First-principles data

| Compound | System | Functional | Remark | Transition-state energy relative to the separated reactants [eV] | Barrier height measured from the adsorbed state [eV] | Shift of the transition-state energy by the inhibitor, inhibited less uninhibited surface, each at its best site [eV] |
|---|---|---|---|---|---|---|
| amorphous SiO2 with 4.1 OH/nm² | reaction O-H* + Hf(MeCp)2Me(OMe) → O-Hf(MeCp)2(OMe)* + CH4 (Hf(MeCp)2Me(OMe) = methoxo(methyl)bis(methylcyclopentadienyl)hafnium) at a full inhibitor layer of trimethoxy(propyl)silane (bound by Si(nPr)(OMe)3 + H* → SiC5H13O2* + CH4O; 2.8 per nm²), less one molecule per cell,, 1.45 nm² cell | r2SCAN+rVV10 | not checked against measurements; an unconfirmed saddle; one patch of a glass that a learned potential made; the slab has a lower form | 0.23 | 1.11 | 0.97 |